compound  space group  case  theory  remark  result
Sr3BeN2O  P4/mmm  (110) surface, 13.2 Å film  HSE06 hybrid DFT  -  mean NN distance 2.070 Å; z_max − z_min of the slab's atomic positions 10.84 Å; minimum atomic pair distance r_min 1.535 Å
(001)-oriented Mg5Pt2 surface  C2/c  11.2 Å slab  r2SCAN meta-GGA  -  mean NN distance 2.623 Å; z_max − z_min of the slab's atomic positions 9.815 Å; minimum atomic pair distance r_min 2.457 Å
(010)-oriented Sr4Cu2Al3 surface  C2/m  4.0 Å slab  DFT (PBEsol)  -  mean NN distance 2.671 Å; z_max − z_min of the slab's atomic positions 3.223 Å; minimum atomic pair distance r_min 2.390 Å
Y5AuSe4  I4/m  (100) surface, 13.6 Å film  r2SCAN meta-GGA  -  mean NN distance 2.819 Å; z_max − z_min of the slab's atomic positions 13.04 Å; minimum atomic pair distance r_min 2.725 Å
ordered Mg0.5Cd0.5S  -  (010) thin film, ca. 13 Å thick, outermost magnesium exchanged for tin  DFT (PBEsol)  -  mean NN distance 2.588 Å; vertical distance between the top and bottom atoms 11.06 Å; nearest-neighbor distance between a substituted site and the rest of the film 2.715 Å
(11-20)-oriented Hf6AlN surface  R-3  4.1 Å slab  r2SCAN meta-GGA  -  mean NN distance 2.243 Å; z_max − z_min of the slab's atomic positions 3.166 Å; minimum atomic pair distance r_min 2.071 Å
(110)-oriented Ta5W4Cu surface  P4/mmm  9.1 Å slab  r2SCAN meta-GGA  -  mean NN distance 2.694 Å; z_max − z_min of the slab's atomic positions 6.768 Å; minimum atomic pair distance r_min 2.635 Å
Ca4PtAu  -  (101) film, about 12 Å thick ({111} on the underlying cubic axes), with Mg for the outermost Ca  DFT (PBEsol)  -  mean NN distance 2.909 Å; vertical distance between the top and bottom atoms 9.202 Å; nearest-neighbor distance between a substituted site and the rest of the film 2.794 Å
(10-10)-oriented TaMnGe surface  P-62m  11.1 Å slab  DFT (PBEsol)  -  mean NN distance 2.470 Å; z_max − z_min of the slab's atomic positions 9.949 Å; minimum atomic pair distance r_min 2.356 Å
(001)-oriented MoCo5Pt6 surface  Immm  11.3 Å slab  DFT (PBEsol)  -  mean NN distance 2.564 Å; z_max − z_min of the slab's atomic positions 9.392 Å; minimum atomic pair distance r_min 2.458 Å
Sc3CoCu2  P4/mmm  (101) surface, 9.0 Å film  r2SCAN meta-GGA  -  mean NN distance 2.641 Å; z_max − z_min of the slab's atomic positions 7.791 Å; minimum atomic pair distance r_min 2.474 Å
PdAg3  -  (100) thin film, ~12 Å thick ({0001} of the parent hexagonal lattice), outermost Ag replaced by Au  DFT (PBEsol)  -  mean NN distance 2.802 Å; vertical distance between the top and bottom atoms 9.319 Å; nearest-neighbor distance between a substituted site and the rest of the film 2.804 Å
(101)-oriented Ba3In2O4S2 surface  I4/mmm  8.4 Å slab  HSE06 hybrid DFT  -  mean NN distance 2.391 Å; z_max − z_min of the slab's atomic positions 7.674 Å; minimum atomic pair distance r_min 2.113 Å
(100)-oriented Au2Al surface  Pnma  10.2 Å slab  DFT (PBEsol)  -  mean NN distance 2.565 Å; z_max − z_min of the slab's atomic positions 8.503 Å; minimum atomic pair distance r_min 2.499 Å
(10-10)-oriented CuAuO2 surface  P63/mmc  12.9 Å slab  r2SCAN meta-GGA  -  mean NN distance 1.980 Å; z_max − z_min of the slab's atomic positions 11.94 Å; minimum atomic pair distance r_min 1.923 Å
(11-20)-oriented KTlI2 surface  R-3m  12.3 Å slab  HSE06 hybrid DFT  -  mean NN distance 3.444 Å; z_max − z_min of the slab's atomic positions 9.959 Å; minimum atomic pair distance r_min 3.357 Å
(001)-oriented ZrIn2 surface  I41/amd  13.6 Å slab  r2SCAN meta-GGA  -  mean NN distance 3.040 Å; z_max − z_min of the slab's atomic positions 11.89 Å; minimum atomic pair distance r_min 2.991 Å
(10-10)-oriented MgY3N surface  R-3c  5.9 Å slab  r2SCAN meta-GGA  -  mean NN distance 2.416 Å; z_max − z_min of the slab's atomic positions 5.755 Å; minimum atomic pair distance r_min 2.069 Å
Ru2CoNi  R-3m  (11-20) surface, 3.9 Å film  DFT (PBEsol)  -  mean NN distance 2.387 Å; z_max − z_min of the slab's atomic positions 2.387 Å; minimum atomic pair distance r_min 2.282 Å
(001)-oriented UB2C surface  Pmma  4.1 Å slab  r2SCAN meta-GGA  -  mean NN distance 1.713 Å; z_max − z_min of the slab's atomic positions 2.597 Å; minimum atomic pair distance r_min 1.470 Å
Ca2SnTe3  P-3m1  (11-20) surface, 11.1 Å film  HSE06 hybrid DFT  -  mean NN distance 3.075 Å; z_max − z_min of the slab's atomic positions 9.146 Å; minimum atomic pair distance r_min 2.969 Å
(101)-oriented Hf4NiSn surface  P4/mcc  6.3 Å slab  r2SCAN meta-GGA  -  mean NN distance 2.663 Å; z_max − z_min of the slab's atomic positions 5.159 Å; minimum atomic pair distance r_min 2.540 Å
(101)-oriented U2Cu4As5 surface  I4/mmm  11.7 Å slab  DFT (PBEsol)  -  mean NN distance 2.543 Å; z_max − z_min of the slab's atomic positions 10.66 Å; minimum atomic pair distance r_min 2.321 Å
LaMnTiGe2  I-4m2  (100) surface, 8.1 Å film  DFT (PBEsol)  doubtful  mean NN distance 2.614 Å; z_max − z_min of the slab's atomic positions 6.288 Å; minimum atomic pair distance r_min 2.444 Å
(100)-oriented MgY4In3 surface  I4/mmm  13.1 Å slab  r2SCAN meta-GGA  -  mean NN distance 3.222 Å; z_max − z_min of the slab's atomic positions 10.92 Å; minimum atomic pair distance r_min 3.185 Å
Cu2Al  -  (10-10) thin film, roughly 11 Å in thickness, a {211} face of the cubic parent, outermost aluminum substituted with platinum  DFT (PBEsol)  -  mean NN distance 2.440 Å; vertical distance between the top and bottom atoms 9.161 Å; nearest-neighbor distance between a substituted site and the rest of the film 2.411 Å
(10-10)-oriented CrRu2 surface  P63/mmc  14.2 Å slab  DFT (PBEsol)  -  mean NN distance 2.416 Å; z_max − z_min of the slab's atomic positions 12.94 Å; minimum atomic pair distance r_min 2.224 Å
SrScIn  -  (100) thin film, approximately 7 Å thick, indexed in the ordered unit cell, with Mg on the outermost In sites  DFT (PBEsol)  -  mean NN distance 3.040 Å; vertical distance between the top and bottom atoms 5.266 Å; nearest-neighbor distance between a substituted site and the rest of the film 3.013 Å
Zr2ZnC  -  (001) thin film, approximately 9 Å thick, indexed in the ordered unit cell, with Hg on the outermost Zn sites  DFT (PBEsol)  -  mean NN distance 2.365 Å; vertical distance between the top and bottom atoms 7.082 Å; nearest-neighbor distance between a substituted site and the rest of the film 2.885 Å
(010)-oriented ZrMoGe surface  Pnma  7.1 Å slab  r2SCAN meta-GGA  -  mean NN distance 2.587 Å; z_max − z_min of the slab's atomic positions 5.772 Å; minimum atomic pair distance r_min 2.456 Å
(100)-oriented Y2Sc2CSb2 surface  I4/mmm  4.4 Å slab  r2SCAN meta-GGA  -  mean NN distance 2.520 Å; z_max − z_min of the slab's atomic positions 2.350 Å; minimum atomic pair distance r_min 2.153 Å
(10-10)-oriented TaFeB surface  P-62m  20.5 Å slab  DFT (PBEsol)  -  mean NN distance 2.232 Å; z_max − z_min of the slab's atomic positions 19.37 Å